DFT results

Ni6Cu2Ga [P42/mnm]
functional: DFT (r2SCAN)
atomic volume: 10.9 Å^3/atom